Computed values

formula & space group & system & functional & remark & calculated bandgap [eV] \\
\hline
H5NCl2 & Imm2 & - & vdW-DF3-opt1 & - & 5.37 \\
triclinic C$_{4}$F$_{12}$P$_{2}$ & P$\bar{1}$ & external pressure of 1 GPa & HSE06+D3(BJ) & - & 5.10 \\
triclinic calcium pyrotantalate & P$\bar{1}$ & - & r2SCAN+rVV10 & - & 4.73 \\
trigonal CoPdAu$_{2}$In & P3m1 & - & SCAN & not the ground state & 0.00 \\
tetragonal Sc$_{4}$Cu$_{4}$O$_{4}$SSe$_{3}$ & P4mm & - & HSE06 & - & 2.43 \\
hexagonal Al$_{3}$N$_{2}$As & P6$_{3}$mc & - & r²SCAN & - & 0.00 \\
rhombohedral RbRhS$_{2}$ & R$\bar{3}$m & - & HSE06 & - & 2.20 \\
orthorhombic Mg$_{3}$SnSe$_{4}$ & Cmmm & - & M05-2X & - & 3.16 \\
monoclinic InGa$_{3}$Al$_{2}$As$_{6}$ & Cm & - & HISS+SOC & - & 1.72 \\
orthorhombic Hf$_{2}$MoN & Immm & - & N12 & - & 0.00 \\
tetragonal Sr$_{3}$BN$_{3}$ & P4/mmm & - & r2SCAN0 & - & 2.26 \\
monoclinic Tl$_{3}$In$_{2}$Cl$_{2}$Br$_{3}$ & Cm & -1.2% isotropic strain within the (001) plane & LDA & - & 1.05 \\
trigonal Cd$_{2}$HgZnTe$_{4}$ & P3m1 & sheared by +2.25% between the [0001] and [11$\bar{2}$0] axes & HSE06 & - & 0.97 \\
tetragonal Ag$_{2}$AlBSe$_{4}$ & I$\bar{4}$ & - & WC & - & 1.16 \\
tetragonal Na$_{2}$MgSnSe$_{4}$ & I$\bar{4}$ & external pressure of 1 GPa & LDA & doubtful: it relaxed to a cell whose proportions differ from the given one's by over 8% & 1.52 \\
monoclinic HfZrSi$_{4}$C$_{6}$ & Cm & - & mBEEF & - & 0.83 \\
Al2B3P4As & R3m & - & vdW-DF-C09 & - & 0.43 \\
orthorhombic Mg$_{2}$OS & Pmmn & - & HSE06 & - & 4.36 \\
trigonal PbGe$_{3}$Si$_{8}$ & P3m1 & - & r2SCAN+SOC & - & 0.00 \\
SnPtS4 & P-3m1 & +3% uniaxial strain along [1-100] & HSE06+D3(BJ) & - & 1.34 \\
orthorhombic Ta$_{2}$NbCo$_{6}$Ga$_{3}$ & Immm & - & HSE06 & - & 0.00 \\
monoclinic KH$_{2}$PO$_{3}$S & Cm & - & r2SCAN50 & - & 8.73 \\
tetragonal ordered MgSe$_{0.5}$S$_{0.5}$ & P4/nmm & superlattice with 2/2 periodicity & r2SCAN+D4 & - & 2.90 \\
BaSrAg2P2 & P-3m1 & - & PBEsol+SOC & doubtful: the gap is so narrow that the bands may be crossed or inverted & 0.03 \\
hexagonal ordered BCl$_{1.5}$I$_{1.5}$ & P$\bar{6}$ & external pressure of 0.5 GPa & optPBE-vdW & - & 2.51 \\
monoclinic Ba$_{4}$Y$_{3}$LuO$_{10}$ & Cm & - & HSE06 & - & 4.16 \\
tetragonal BaGaAlTe$_{4}$ & P4/nbm & - & LDA+SOC & - & 0.71 \\
CaNi3ZnAl & P2/m & -1.5% uniaxial strain along [100], other dimensions held & HISS & - & 0.00 \\
Hf2PtS3Se3 & P3m1 & - & vdW-DF-C09 & - & 0.38 \\
tetragonal AgIr$_{2}$CuAl$_{4}$ & P4mm & - & LDA (VWN) & - & 0.00 \\
TaNi5 & F-43m & -2.4% uniaxial strain along [111] & HSEsol & - & 0.00 \\
monoclinic Y$_{4}$In$_{3}$GaSe$_{2}$ & Pm & under uniaxial strain of +2.4% in the [010] direction & HSE06 & - & 0.00 \\